First-principles data

CH₂OH* on hfac-precovered Ru(0001) (1.3 hfac/nm²), 1.59 nm² cell, hfac: hexafluoroacetylacetonate by rev-vdW-DF2 → shortest adsorbate-to-substrate C–Ru bond distance 2.16 Å, shortest adsorbate-to-substrate O–Ru bond distance 2.18 Å, r_max(C–H), adsorbate-internal bonds 1.14 Å, d(C–O) in the adsorbate 1.46 Å, d(O–H) in the adsorbate 0.99 Å
a free-standing (010) film of 6 cation layers cut from polar orthorhombic (Pca21) ZrO2, polar axis c, 2×1 cell, bare, doped with 2 N for O and 1 O vacancy per 54 Å² cell, dopants in the outermost cation layer by r2SCAN on r2SCAN+rVV10 geometries (remark: not checked against measurements) → ΔE_sol (reactant NH₃, product H₂O) 2.578 eV per N, change in the vacuum level difference across the slab relative to the undoped slab (surface closer to the dopants minus surface farther away) -1.06 eV
4H-SiC(0001) surface with each topmost Si atom terminated by one H atom, etch step (*C)3Si• + HCl(g) → (*C)3SiCl + H(g) (the dangling bond taking Cl from HCl), 0.98 nm² surface cell by RPBE//r2SCAN+rVV10 (remark: not checked against measurements; on the hexagonally stacked one of this polytype's two terraces) → adsorption energy E_ads before reaction (negative = exothermic) 0.04 eV, E_rxn (non-interacting products minus non-interacting reactants) 0.22 eV, energy of reaction from infinitely separated reactants to surface-bound products prior to desorption 0.23 eV, desorption energy E_des of the volatile product -0.01 eV
interstitial F at the coincidence interface of Si-terminated CoSi2(111) with Ta-terminated WC-type TaN(0001), one solute atom per 0.86 nm², matched at 7:12 surface cells, rotated by 10.9°, TaN strained by -2.2% and -2.2% by RPBE (remark: not checked against measurements; an idealized interface, with no sites tried inside the TaN) → segregation energy from its most stable form, which pushes one Co off its site into an interstice, in bulk CoSi2 (negative if bound) (most stable site) -0.81 eV
the reaction iPr-dad* + O* → CH3CH(CH3)NCHCHNC(CH3)CH3* + OH* on Ni(111), iPr-dad: 1,4-diisopropyl-1,4-diazabutadiene by RPBE//rev-vdW-DF2 → activation energy relative to the separately adsorbed reactants 1.06 eV
β-Si3N4 (P63/m), Al on Si's site next to Si on N's site, on the N site with 3 Si neighbours at a mean 1.74 Å, net spin 0 μB at charge 0 and 1 μB at charge -1, in a metastable form at charge 0 by HISS (remark: a lower electronic state was found; one charge is never the lowest (negative U); the pair isn't bound at some charges; one vibration describes it poorly; such barriers missed their lab check, and real ones can be far lower) → classical barrier to electron trapping by the defect in charge state 0, from configuration-coordinate curves 1.24 eV, Marcus-theory energy barrier to electron capture, initial charge 0 0.59 eV
heavily magnesium-doped GaAlAs₂ (P-4m2) with 12.5% aluminum-site substitution (1.4×10²¹ cm⁻³), chemically ordered alloy, periodic neutral impurities, r2SCAN lattice of the undoped host, spin-orbit coupling neglected by TASK on r2SCAN geometries (remark: not checked against measurements) → dopant scattering strength for holes 0.23 eV from the band edge at scattering vector 0.78 Å⁻¹, as rms matrix element times cell volume 68 eV Å³
dissociation of adsorbed CH₃CCHCCH₃ into CH₃CCHCCH₂* and H* on Al-terminated NiAl(100) by harmonic transition-state theory on optB88-vdW//rev-vdW-DF2 (remark: the same calculation in rev-vdW-DF2 missed its lab check on barriers) → log10 of the forward rate constant in s⁻¹ at 200 °C 1.4, log10 of the forward rate constant in s⁻¹ at 300 °C 3.4, log10 of the forward rate constant in s⁻¹ at 400 °C 4.8, log10(k_rev/s⁻¹) at 300 °C, per site at unit coverages 3.5
the reaction SiH3N(CH3)2* → SiH2N(CH3)2* + H* on Ni/Si-terminated NiSi(111) precovered with 7.8 Ni per nm², 1.16 nm² cell by rev-vdW-DF2 (remark: this method missed its lab check on clean surfaces' barriers; an adsorbed state may be short-lived; it may split as it lands) → activation energy from the adsorbed reactant 0.02 eV
sellaite (magnesium fluoride), Pt interstitial by hybrid DFT (HSE06) (remark: a lower state may be missing; spin-orbit coupling matters here, and is left out; less sure for a partly filled d or f shell; the carriers may be the host's own; a charge may not be stable; the host's gap may be too narrow; this method missed its lab check) → (+3/+4) charge transition level above the VBM 1.18 eV, (+3/+4) charge transition level below the CBM 8.28 eV
an N vacancy near the interface of pseudomorphic Al0.5Ga0.5N on GaN(0001), 6.0 Å into the Al0.5Ga0.5N from interface 1, the Ga face, (0001), of GaN against Al0.5Ga0.5N, at a site bonded to 2 Al + 2 Ga by TASK (remark: one site in one model; one charge is only metastable; the same calculation in HSE06 missed its lab check) → 0/-1 CTL relative to the GaN VBM 3.30 eV
Be-doped AlP (F-43m, 6.25% of Al sites substituted, 1.5×10²¹ cm⁻³), regularly spaced neutral dopants, constrained to the pristine r2SCAN cell, no SO coupling by DFT (r2SCAN) (remark: not checked against measurements) → E_VBM − E_F 0.201 eV, E_CBM − E_F 2.121 eV